DFT results

Compound; Symmetry; Case; Method; Remark; Result
Y3SnSe2; C2/c; -; HSE06 with spin-orbit coupling; -; narrowing of HSE06's band gap by spin-orbit coupling 0.00 eV
TiRh; P4/mmm; (110) surface; r2SCAN; -; work function 4.26 eV
NbW8; I4/mmm; (301) surface; r2SCAN; -; surface energy 3.43 J/m2
monoclinic As2Se2S; C2/m; (101) slab; r²SCAN+rVV10; -; surface energy 0.24 J/m2
NdTa2N4; Cmcm; neutral N vacancy; r2SCAN; 4f moments left out; change of the net moment by a vacancy 0.00 μB
tetragonal NbTa4C4; I4/m; dilute Yb impurity; r2SCAN; -; "heat of solution of Yb 0.13 eV; heat of solution of Yb at saturation 0.39 eV; change of volume by one atom of Yb 6.4 Å³"
cubic Cr2W; Fd-3m; -; r2SCAN; -; volume 12.9 Å³/atom
Sc3SbSe2; C2/c; -; r²SCAN+rVV10; -; "shear modulus 47 GPa; Young's modulus 119 GPa"
Na3OBr antiperovskite; -; -; HSE06; -; calculated band gap 3.44 eV
rhombohedral Ti2Hf2N3; R-3m; -; r2SCAN; -; bulk modulus 230 GPa
orthorhombic Zn5K2As4; Cmcm; (111) slab; r²SCAN+rVV10; -; surface energy 0.61 J/m2
orthorhombic Mo8Ga15BO48; Fmm2; -; r²SCANh; -; net moment 0.00 μB/atom